First-principles data

RPBE//rev-vdW-DF2 predicts that CH/Ti$_5$Si$_3$(0001), Si/Ti-terminated surface (surface cell area 1.44 nm²) (remark: not checked against measurements; the surface itself rearranges; its magnetic state may differ from rev-vdW-DF2's) has a mean formation energy per adsorbate at 9.0 per nm², against CH$_4$(g) and H$_2$(g) of 1.62 eV. RPBE//rev-vdW-DF2 gives an adlayer of MoCp on Mo/N-terminated β-Mo2N(001) (1.08 nm² cell) (remark: not checked against measurements) an E$_f$ per adsorbate at 0.9 nm⁻² (average, referenced to Mo(s), CH$_4$(g) and H$_2$(g)) of 6.38 eV, an E$_f$ per adsorbate at 2.8 nm⁻² (average, referenced to Mo(s), CH$_4$(g) and H$_2$(g)) of 6.51 eV, an E$_f$ per adsorbate at 3.7 nm⁻² (average, referenced to Mo(s), CH$_4$(g) and H$_2$(g)) of 6.84 eV and an E$_f$ per adsorbate at 4.6 nm⁻² (average, referenced to Mo(s), CH$_4$(g) and H$_2$(g)) of 7.31 eV.